Computed values

With DFT-r2SCAN, we obtain for NaTi4S8 (F-43m) a net magnetization of 0.00 μB/atom.

With DFT-HSE06, we obtain for ZnInAlSnN4 (Pc) a calculated smallest direct band-gap energy E_g,dir of 2.08 eV and a calculated band-gap energy (incl. SOC) of 2.08 eV.

With DFT-r2SCAN, we obtain for ZrTa2C3 (P-3m1) a theoretical density of 11.59 g/cc, an energy above the convex hull of competing phases of -1 meV per atom, an E_coh per atom of 8.24 eV atom⁻¹ and a N(E_F) of 0.26 per eV per atom.

Calculations on Li3TaO4 (I-43m) with DFT-HSE06 yield an enthalpy of formation of -2.58 eV atom⁻¹.

Calculations on Sr5Bi2Te2 (R-3m) with r²SCAN+rVV10 yield a B_0 of 30 GPa.

Calculations on the (10-1) surface of Na3LiSn2O6 (C2/m) with DFT-r2SCAN yield a γ_surf of 0.86 J/m^2.

Calculations on ZnMnN2 (P1) with DFT-r2SCAN yield a cell volume per atom of 11.2 A^3/atom.

With r²SCAN+rVV10, we obtain for the (312) MgZn4Te5 surface (I-4) a γ_surf of 0.44 J/m^2.

With DFT-r2SCAN, we obtain for YMgAl (P-62m) a net magnetization of 0.00 μB/atom.

With DFT-r2SCAN, we obtain for WNiBe (Ama2) a net magnetization of 0.00 μB/atom.

Calculations on Ti16Ni47 (C2/m) (ISPIN = 1) with DFT-r2SCAN yield a cell volume per atom of 11.5 A^3/atom.

With r²SCAN+rVV10, we obtain for Li2HoYTe4 (P2/m) a B_0 of 41 GPa.